Simulation summary

Compound & Symmetry & System & Method & Remark & Result \\
\hline
Al$_{4}$PAs$_{2}$Sb & R3m & +3% uniaxial strain along [0001], other dimensions held & r2SCAN & - & strain energy per atom 9.604 meV per atom; applied uniaxial stress (σ > 0 for tension) 4.229 GPa \\
Mg$_{3}$Cd$_{5}$C$_{4}$ & P$\bar{4}$3m & - & LDA & - & ΔE$_{f}$ 0.7 eV per atom \\
FeNi$_{3}$ & I4/mmm & - & PBEsol & - & ΔE$_{f}$ -0.1 eV per atom \\
Rb$_{2}$MoI$_{4}$Br$_{2}$ & I4/mmm & - & r2SCAN & - & softest optical mode frequency at q = 0 (negative if unstable) -73.91 cm⁻¹ \\
MgZnAl$_{4}$O$_{8}$ & R3m & - & r2SCAN & - & density 4.122 g/cm^3; average distance from each atom to its closest neighbor 1.864 Å; unit cell dimension a 5.687 Å; lattice parameter c 14.05 Å; average distance from the Al site to the atoms in its nearest-neighbour shell 1.905 Å \\
Mo$_{3}$Ni$_{2}$ & C2/m & on the lattice of Fe3Ni2 & r2SCAN & without LO-TO splitting & highest Γ-point phonon frequency 384 cm⁻¹ \\
La$_{4}$Pt$_{3}$O$_{8}$ & I4/mmm & - & HSE06 & - & ΔE$_{f}$ -2.2 eV per atom \\
Al3P2Sb & Imm2 & - & PBEsol & - & volume per atom 23 A^3/atom \\